An ordered monolayer of the thiol C10H5F17S (R-SH → RS* + ½ H2, R = 1H,1H,2H,2H-perfluorodecyl) on bare CoSi2(111), ending in a Si-Co-Si trilayer (2.73 molecules/nm², 1 per cell) was studied in rev-vdW-DF2 (remark: this kind of calculation missed its lab check), where its monolayer thickness (from the uncoated surface's top atom to the molecules', not counting H) equals 11.7 Å.

Within rev-vdW-DF2, an ordered monolayer of the amine C10H6F17N (R-NH2 → RNH2*, R = 1H,1H,2H,2H-perfluorodecyl) on clean Ta(110) (3.26 molecules/nm², 1 per cell) (remark: this kind of calculation missed its lab check) is found to have a monolayer thickness (from the uncoated surface's top atom to the molecules', not counting H) of 14.4 Å.

Within rev-vdW-DF2, an ordered monolayer of the carboxylic acid C13H23F3O2 (R-COOH → RCOO* + H*, R = 12,12,12-trifluorododecyl, H* on a surface anion) on bare rutile SnO2(110) (4.66 molecules/nm², 2 per cell) (remark: this kind of calculation missed its lab check; sensitive to the slab's thickness; not every molecule is bonded to the surface; protons moved, so the layer isn't quite the equation's product) is found to have a monolayer thickness (from the uncoated surface's top atom to the molecules', not counting H) of 15.4 Å.

Within rev-vdW-DF2, an ordered monolayer of the phosphonic acid C6H7O3P (R-PO(OH)2 → RPO3H* + H*, R = phenyl, H* on a surface anion) on uncoated wurtzite-phase ZnO (10-10) (3.98 molecules/nm², 2 per cell) (remark: this kind of calculation missed its lab check; protons moved, so the layer isn't quite the equation's product) is found to have a monolayer thickness (from the uncoated surface's top atom to the molecules', not counting H) of 6.8 Å.

Within rev-vdW-DF2, an ordered monolayer of the alcohol C4H10O (R-OH → RO* + ½ H2, R = butyl) on pristine TiN(100) (3.2 molecules/nm², 2 per cell) (remark: this kind of calculation missed its lab check) is found to have a monolayer thickness (from the uncoated surface's top atom to the molecules', not counting H) of 3.8 Å.

An ordered monolayer of the amine C8H19N (R-NH2 → RNH2*, R = octyl) on clean Ag(111) (5.56 molecules/nm², 2 per cell) was studied in rev-vdW-DF2 (remark: this kind of calculation missed its lab check; not every molecule is bonded to the surface), where its monolayer thickness (from the uncoated surface's top atom to the molecules', not counting H) equals 12.1 Å.

Within rev-vdW-DF2, an ordered monolayer of the alcohol C18H38O (R-OH → RO* + H*, R = octadecyl, H* on a surface anion) on bare GaN(10-10) (4.06 molecules per nm², 2 per cell) (remark: this kind of calculation missed its lab check) is found to have a monolayer thickness (from the uncoated surface's top atom to the molecules', not counting H) of 17.6 Å.

Within rev-vdW-DF2, an ordered monolayer of the amine C4H11N (R-NH2 → RNH2*, R = butyl) on pristine ZrN(100) (3.82 molecules/nm², 2 per cell) (remark: this kind of calculation missed its lab check) is found to have a monolayer thickness (from the uncoated surface's top atom to the molecules', not counting H) of 5.3 Å.

An ordered monolayer of the phosphonic acid C8H19O3P (R-PO(OH)2 → RPO3H* + ½ H2, R = octyl) on clean Rh(111) (4.6 molecules/nm², 2 per cell) was studied in rev-vdW-DF2 (remark: this kind of calculation missed its lab check), where its monolayer thickness (from the uncoated surface's top atom to the molecules', not counting H) equals 11.7 Å.

An ordered monolayer of the thiol C6HF5S (R-SH → RS* + H*, R = pentafluorophenyl, H* on a surface anion) on bare (001) surface of the monoclinic polymorph of WO3 (3.69 molecules/nm², 2 per cell) was studied in rev-vdW-DF2 (remark: this kind of calculation missed its lab check; protons moved, so the layer isn't quite the equation's product), where its monolayer thickness (from the uncoated surface's top atom to the molecules', not counting H) equals 5.3 Å.

Within rev-vdW-DF2, an ordered monolayer of the sulfonic acid C4H10O3S (R-SO3H → RSO3* + H*, R = butyl, H* on a surface anion) on bare Ga2O3(010) in its β phase (2.91 molecules/nm², 2 per cell) (remark: this kind of calculation missed its lab check) is found to have a monolayer thickness (from the uncoated surface's top atom to the molecules', not counting H) of 5.1 Å.

Within rev-vdW-DF2, an ordered monolayer of the sulfonic acid C10H5F17O3S (R-SO3H → RSO3* + ½ H2, R = 1H,1H,2H,2H-perfluorodecyl) on clean Mo(110) (2.86 molecules/nm², 1 per cell) (remark: this kind of calculation missed its lab check) is found to have a monolayer thickness (from the uncoated surface's top atom to the molecules', not counting H) of 13.2 Å.

Within rev-vdW-DF2, an ordered monolayer of the carboxylic acid C12H24O3 (R-COOH → RCOO* + ½ H2, R = 11-hydroxyundecyl) on bare Ir(111) (3.93 molecules per nm², 1 per cell) (remark: this kind of calculation missed its lab check) is found to have a monolayer thickness (from the uncoated surface's top atom to the molecules', not counting H) of 12.6 Å.

An ordered monolayer of the phosphonic acid C12H11O3P (R-PO(OH)2 → RPO3H* + ½ H2, R = biphenyl-4-yl) on clean Co(0001) (3.17 molecules/nm², 1 per cell) was studied in rev-vdW-DF2 (remark: this kind of calculation missed its lab check), where its monolayer thickness (from the uncoated surface's top atom to the molecules', not counting H) equals 9.1 Å.

An ordered monolayer of the alkyne C8H6 (R-C≡CH → RCC* + ½ H2, R = phenyl) on pristine RuAl(110) (3.19 molecules/nm², 2 per cell) was studied in rev-vdW-DF2 (remark: this kind of calculation missed its lab check; r2SCAN+rVV10's magnetism here may be an artefact), where its monolayer thickness (from the uncoated surface's top atom to the molecules', not counting H) equals 5.6 Å.

Within rev-vdW-DF2, an ordered monolayer of the thiol C6H6S (R-SH → RS* + ½ H2, R = phenyl) on clean Ni(111) (3.21 molecules/nm², 1 per cell) (remark: this kind of calculation missed its lab check; a ring has leant over, and binds through its carbons) is found to have a monolayer thickness (from the uncoated surface's top atom to the molecules', not counting H) of 3.8 Å.